PET-OMat-S (machine-learned potential) run on ZrZnCu4 (F-43m, #216) finished: Hill-averaged shear modulus GH = 52.52 GPa, Young's modulus (Voigt–Reuss–Hill average) = 138.3 GPa, second-order elastic constant C11 = 173.0 GPa, second-order elastic constant C12 = 102.3 GPa, second-order elastic constant C44 = 68.49 GPa, Poisson's ratio (Voigt–Reuss–Hill average) = 0.317
PET-OMAD-S (machine-learned potential) run on Zr5MoSi4 (P4/m, #83) finished: Hill-averaged shear modulus GH = 85.16 GPa, Young's modulus (Voigt–Reuss–Hill average) = 212.1 GPa, second-order elastic constant C11 = 254.2 GPa, second-order elastic constant C12 = 87.92 GPa, second-order elastic constant C13 = 92.42 GPa, second-order elastic constant C33 = 199.9 GPa
r2SCAN+D3(BJ) run on PtGe3S4Se2Te2 (P1, #1) finished: Hill-averaged shear modulus GH = 23.81 GPa, Young's modulus (Voigt–Reuss–Hill average) = 59.20 GPa, Poisson's ratio (Voigt–Reuss–Hill average) = 0.243
SevenNet-0 (machine-learned potential) run on Mo2CoPt5 (Amm2, #38) finished: Hill-averaged shear modulus GH = 54.96 GPa, Young's modulus (Voigt–Reuss–Hill average) = 153.2 GPa, highest Gamma-point phonon wavenumber of the calculated cell = 161.4 cm-1, formation energy referenced to the P63/mmc phases of MoCo3 and MoPt3 = -12.13 meV/atom, Poisson's ratio (Voigt–Reuss–Hill average) = 0.393, aggregate compressional wave velocity VP = 4.306 km/s
HISS run on LuSbO4 (I41/a, #88) (remark: doubtful: the cell is unstable against strain in DFT) finished: Hill-averaged shear modulus GH = 50.69 GPa, Young's modulus (Voigt–Reuss–Hill average) = 137.6 GPa, second-order elastic constant C11 = 308.7 GPa, second-order elastic constant C12 = 137.0 GPa, second-order elastic constant C13 = 81.78 GPa, second-order elastic constant C33 = 248.3 GPa
MACE-MPA-0 (machine-learned potential) run on CaY2P (R-3m, #166) finished: Hill-averaged shear modulus GH = 11.83 GPa, Young's modulus (Voigt–Reuss–Hill average) = 31.92 GPa, second-order elastic constant C11 = 76.69 GPa, second-order elastic constant C12 = 20.98 GPa, second-order elastic constant C13 = 18.68 GPa, second-order elastic constant C33 = 52.81 GPa
SevenNet-l3i5 (machine-learned potential) run on Ca2Au2PSb (P3m1, #156) finished: Hill-averaged shear modulus GH = 16.79 GPa, Young's modulus (Voigt–Reuss–Hill average) = 45.49 GPa, second-order elastic constant C11 = 107.0 GPa, second-order elastic constant C12 = 76.95 GPa, second-order elastic constant C13 = 32.56 GPa, second-order elastic constant C33 = 46.40 GPa
MACE-MPA-0 (machine-learned potential) run on TiRh4Al3 (I4/mmm, #139) finished: Hill-averaged shear modulus GH = 77.83 GPa, Young's modulus (Voigt–Reuss–Hill average) = 207.0 GPa, second-order elastic constant C11 = 316.8 GPa, second-order elastic constant C12 = 116.5 GPa, second-order elastic constant C13 = 168.9 GPa, second-order elastic constant C33 = 285.9 GPa